HSE06 predicts that trigonal Mn$_{2}$Ga$_{2}$Se$_{5}$ (P$\bar{3}$m1, #164) (remark: not the ground state) has a magnetic moment per atom of 1.11 Bohr magnetons per atom. r2SCAN+rVV10 gives monoclinic Cu$_{4}$CoSi$_{2}$S$_{7}$ (C2, #5) (remark: not the ground state) a magnetic moment per atom of 0.21 Bohr magnetons per atom. r2SCAN predicts that the (110) surface of FePt4Zn (P4/mmm) (5.8 Å film) has a magnetic moment per atom of 0.71 Bohr magnetons per atom. HSE06 predicts that the (010) surface of HgZnS2 (Cm) (5.9 Å film) has a γ$_{surf}$ of 0.34 J/m^2. PBEsol gives monoclinic InAl$_{3}$P$_{2}$As$_{2}$ (010) (Cm, #8) (4.0 Å thick film) a calculated minimum direct band gap of 2.101 eV. PBEsol gives rhombohedral AuSn$_{2}$Bi (11$\bar{2}$0) (R3m, #160) (8.5 Å thick film) a work function of 4.11 eV. PBEsol gives a thin (001)-oriented layer of LaRuSn (~10 Å thick, indexed on the ordered crystal's axes, outermost La replaced by Ce) a work function of 2.95 eV. HSE06 predicts that monoclinic Zn$_{2}$SnAs$_{3}$ (Cc, #9) has a density of states within about 0.4 eV of the Fermi energy of 0.342 states/eV per atom. r2SCAN+SOC gives tetragonal ZrCuGe (I4/mmm, #139) a density of states within about 0.4 eV of the Fermi energy of 0.315 states/eV per atom. PBEsol gives the (11-20) surface of HCoOCl (P63mc) (8.2 Å film) a maximum local spin moment of 2.499 μ_B. HISS gives a neutral vacant lanthanum site ($\mathrm{Vac_{La}}$) in tetragonal LaZrGe (I4/mmm, #139) (30-atom simulation cell) a density of states within about 0.4 eV of the Fermi energy of 0.889 states/eV per atom. HSE06 predicts that monoclinic BaIn$_{3}$Bi$_{2}$ (110) (C2/m, #12) (15.9 Å thick film) has a calculated band gap of 0.00 eV. r2SCAN gives monoclinic Pd$_{8}$SbTe$_{2}$ (100) (C2/m, #12) (21.4 Å thick film) a γ$_{surf}$ of 0.52 J/m^2. r2SCAN gives tetragonal BaCoSi (P4/nmm, #129) an a-axis lattice constant of 3.930 Å, a lattice parameter c of 10.08 Å, a D$_{calc}$ of 4.785 g/cm³, an avg. NN distance r$_{NN}$ of 2.602 Å and a shortest interatomic distance d$_{min}$ of 2.249 Å. PBEsol predicts that orthorhombic Fe$_{3}$Pd$_{5}$ (Cmmm, #65) has a density of states within about 0.4 eV of the Fermi energy of 0.854 states/eV per atom, a spin polarisation of the electronic states near the Fermi level of -57.87 % and a maximum local spin moment of 3.130 μ_B. HSE06+D3 gives an ultrathin sheet of rhombohedral Bi$_{2}$SSe$_{2}$ (R3m, #160) (3L) a cleaving energy of 0.24 J/m^2. rMGGAC predicts that a neutral vacant germanium site ($\mathrm{Vac_{Ge}}$) in orthorhombic Mg$_{2}$GeO$_{4}$ (Fddd, #70) (28-atom simulation cell) has a net spin magnetic moment per cell of 4 μ_B and a maximum local spin moment of 0.770 μ_B. r2SCAN gives Ir substituting for Rh in CrRh2Se4 (P-1) (1 in 8) an energy of substitution of 0.61 eV. mBEEF predicts that orthorhombic KLiCu$_{2}$Cl$_{4}$ (001) (I222, #23) (12.0 Å thick film) (remark: doubtful: the result may owe much to the strain of another method's geometry) has an electron affinity of 2.79 eV. HSE06 predicts that HfCo6Ga5 (Cmmm) has a magnetic moment per atom of 0.46 Bohr magnetons per atom. B1WC gives InGaAl2S4Se2 (Cm) a calculated band gap of 2.38 eV. BLYP predicts that orthorhombic Ba$_{6}$Mg$_{2}$In (100) (Fmmm, #69) (9.1 Å thick film) has a density of states within about 0.2 eV of the Fermi energy of 0.935 states/eV per atom. r2SCAN+SOC gives Au substituting for Ag in ScAg2In (Fm-3m) (1 in 16) (remark: doubtful: it includes the strain energy of another functional's geometry) an energy of substitution of -0.81 eV. r2SCAN predicts that trigonal BaV$_{2}$F$_{6}$ (11$\bar{2}$0) (P$\bar{3}$1m, #162) (8.3 Å thick film) (remark: not the ground state) has a γ$_{surf}$ of 0.71 J/m^2.